Computed values

At the scalar-relativistic Hartree-Fock level, the Kr + Nb system (two neutral atoms in free space) (lowest electronic state found, relative to the separate atoms) (remark: not checked against measurements) shows a potential energy of interaction with the atoms 2.2 Å apart of 2.566 eV, a potential energy of interaction with the atoms 2.4 Å apart of 1.256 eV, a potential energy of interaction with the atoms 2.6 Å apart of 0.646 eV and a potential energy of interaction with the atoms 2.8 Å apart of 0.365 eV.
At the scalar-relativistic LDA level, the Cd + Os system (two neutral atoms in free space) (lowest electronic state found, relative to the separate atoms) (remark: not checked against measurements; lacks spin-orbit coupling, which matters here) shows a potential energy of interaction with the atoms 1.8 Å apart of 7.571 eV, a potential energy of interaction with the atoms 2 Å apart of 2.103 eV, a potential energy of interaction with the atoms 2.2 Å apart of -0.025 eV, a potential energy of interaction with the atoms 2.4 Å apart of -0.774 eV and a potential energy of interaction with the atoms 2.6 Å apart of -0.957 eV.
At the scalar-relativistic PBE0 level, an isolated pair of neutral N and La atoms (lowest electronic state found, relative to the separate atoms) (remark: not checked against measurements) shows a potential energy of interaction with the atoms 1.1 Å apart of 30.91 eV, a potential energy of interaction with the atoms 1.2 Å apart of 14.60 eV, a potential energy of interaction with the atoms 1.3 Å apart of 4.943 eV, a potential energy of interaction with the atoms 1.4 Å apart of -0.639 eV and a potential energy of interaction with the atoms 1.5 Å apart of -3.742 eV.
According to scalar-relativistic LDA, the N + Mo system (two neutral atoms in free space) (lowest electronic state found, relative to the separate atoms) (remark: not checked against measurements) has a potential energy of interaction with the atoms 0.15 Å apart of 9677.2 eV, a potential energy of interaction with the atoms 0.2 Å apart of 5691.1 eV, a potential energy of interaction with the atoms 0.25 Å apart of 3615.6 eV, a potential energy of interaction with the atoms 0.3 Å apart of 2373.6 eV, a potential energy of interaction with the atoms 0.35 Å apart of 1611.1 eV and a potential energy of interaction with the atoms 0.4 Å apart of 1130.5 eV.
At the scalar-relativistic PBE0 level, the K + Tc system (two neutral atoms in free space) (lowest electronic state found, relative to the separate atoms) (remark: not checked against measurements) shows a potential energy of interaction with the atoms 0.6 Å apart of 841.2 eV, a potential energy of interaction with the atoms 0.7 Å apart of 510.0 eV, a potential energy of interaction with the atoms 0.8 Å apart of 308.0 eV, a potential energy of interaction with the atoms 0.9 Å apart of 187.0 eV, a potential energy of interaction with the atoms 1 Å apart of 118.2 eV and a potential energy of interaction with the atoms 1.1 Å apart of 76.34 eV.
At the scalar-relativistic CCSD(T) level, the Zr + Xe system (two neutral atoms in free space) (lowest electronic state found, relative to the separate atoms) (remark: not checked against measurements) shows a potential energy of interaction with the atoms 2.4 Å apart of 1.890 eV, a potential energy of interaction with the atoms 2.6 Å apart of 0.921 eV, a potential energy of interaction with the atoms 2.8 Å apart of 0.488 eV, a potential energy of interaction with the atoms 3 Å apart of 0.298 eV and a potential energy of interaction with the atoms 3.25 Å apart of 0.191 eV.
According to scalar-relativistic MP2, the Be + Fe system (two neutral atoms in free space) (lowest electronic state found, relative to the separate atoms) (remark: not checked against measurements) has a potential energy of interaction with the atoms 0.1 Å apart of 7556.2 eV, a potential energy of interaction with the atoms 0.125 Å apart of 5293.0 eV, a potential energy of interaction with the atoms 0.15 Å apart of 3886.4 eV, a potential energy of interaction with the atoms 0.2 Å apart of 2260.7 eV, a potential energy of interaction with the atoms 0.25 Å apart of 1397.4 eV and a potential energy of interaction with the atoms 0.3 Å apart of 907.3 eV.
According to scalar-relativistic Hartree-Fock, the Al + Se system (two neutral atoms in free space) (lowest electronic state found, relative to the separate atoms) (remark: not checked against measurements) has a potential energy of interaction with the atoms 1.2 Å apart of 35.49 eV, a potential energy of interaction with the atoms 1.3 Å apart of 23.49 eV, a potential energy of interaction with the atoms 1.4 Å apart of 14.83 eV, a potential energy of interaction with the atoms 1.5 Å apart of 8.670 eV, a potential energy of interaction with the atoms 1.6 Å apart of 4.407 eV and a potential energy of interaction with the atoms 1.8 Å apart of -0.258 eV.
According to scalar-relativistic r²SCAN, the Zn + I system (two neutral atoms in free space) (lowest electronic state found, relative to the separate atoms) (remark: not checked against measurements) has a potential energy of interaction with the atoms 0.3 Å apart of 9601.3 eV, a potential energy of interaction with the atoms 0.35 Å apart of 6462.3 eV, a potential energy of interaction with the atoms 0.4 Å apart of 4552.9 eV, a potential energy of interaction with the atoms 0.45 Å apart of 3220.1 eV, a potential energy of interaction with the atoms 0.5 Å apart of 2300.2 eV and a potential energy of interaction with the atoms 0.6 Å apart of 1267.1 eV.
According to scalar-relativistic LDA, the N + Tc system (two neutral atoms in free space) (lowest electronic state found, relative to the separate atoms) (remark: not checked against measurements) has a potential energy of interaction with the atoms 0.45 Å apart of 826.7 eV, a potential energy of interaction with the atoms 0.5 Å apart of 612.3 eV, a potential energy of interaction with the atoms 0.6 Å apart of 344.7 eV, a potential energy of interaction with the atoms 0.7 Å apart of 191.0 eV, a potential energy of interaction with the atoms 0.8 Å apart of 102.7 eV and a potential energy of interaction with the atoms 0.9 Å apart of 53.72 eV.
At the scalar-relativistic r²SCAN level, the Sb + Ir system (two neutral atoms in free space) (lowest electronic state found, relative to the separate atoms) (remark: not checked against measurements; lacks spin-orbit coupling, which matters here) shows a potential energy of interaction with the atoms 1.8 Å apart of 4.309 eV, a potential energy of interaction with the atoms 2 Å apart of -1.243 eV and a potential energy of interaction with the atoms 2.2 Å apart of -2.874 eV.
According to scalar-relativistic r²SCAN, the K + La system (two neutral atoms in free space) (lowest electronic state found, relative to the separate atoms) (remark: not checked against measurements; r2SCAN's free La atom has a configuration that isn't the lowest in CCSD(T)) has a potential energy of interaction with the atoms 1 Å apart of 180.4 eV, a potential energy of interaction with the atoms 1.1 Å apart of 122.9 eV, a potential energy of interaction with the atoms 1.2 Å apart of 83.89 eV, a potential energy of interaction with the atoms 1.3 Å apart of 59.11 eV, a potential energy of interaction with the atoms 1.4 Å apart of 42.06 eV and a potential energy of interaction with the atoms 1.5 Å apart of 30.23 eV.
At the scalar-relativistic ωB97M-V level, the Be + Al system (two neutral atoms in free space) (lowest electronic state found, relative to the separate atoms) (remark: not checked against measurements) shows a potential energy of interaction with the atoms 0.05 Å apart of 10733.3 eV, a potential energy of interaction with the atoms 0.07 Å apart of 6876.1 eV, a potential energy of interaction with the atoms 0.1 Å apart of 4115.1 eV, a potential energy of interaction with the atoms 0.125 Å apart of 2897.2 eV, a potential energy of interaction with the atoms 0.15 Å apart of 2135.0 eV and a potential energy of interaction with the atoms 0.2 Å apart of 1284.0 eV.
According to scalar-relativistic Hartree-Fock, the Cr + Pb system (two neutral atoms in free space) (lowest electronic state found, relative to the separate atoms) (remark: not checked against measurements; lacks spin-orbit coupling, which matters here) has a potential energy of interaction with the atoms 1.6 Å apart of 19.25 eV, a potential energy of interaction with the atoms 1.8 Å apart of 8.958 eV, a potential energy of interaction with the atoms 2 Å apart of 3.911 eV, a potential energy of interaction with the atoms 2.2 Å apart of 1.437 eV and a potential energy of interaction with the atoms 2.4 Å apart of 0.261 eV.
According to scalar-relativistic Hartree-Fock, the N + Al system (two neutral atoms in free space) (lowest electronic state found, relative to the separate atoms) (remark: not checked against measurements) has a potential energy of interaction with the atoms 0.3 Å apart of 985.7 eV, a potential energy of interaction with the atoms 0.35 Å apart of 684.7 eV, a potential energy of interaction with the atoms 0.4 Å apart of 484.6 eV, a potential energy of interaction with the atoms 0.45 Å apart of 349.7 eV, a potential energy of interaction with the atoms 0.5 Å apart of 257.4 eV and a potential energy of interaction with the atoms 0.6 Å apart of 148.1 eV.
According to scalar-relativistic MP2, the Co + Ge system (two neutral atoms in free space) (lowest electronic state found, relative to the separate atoms) (remark: not checked against measurements) has a potential energy of interaction with the atoms 0.25 Å apart of 9014.1 eV, a potential energy of interaction with the atoms 0.8 Å apart of 261.9 eV, a potential energy of interaction with the atoms 0.9 Å apart of 157.6 eV and a potential energy of interaction with the atoms 1.1 Å apart of 53.85 eV.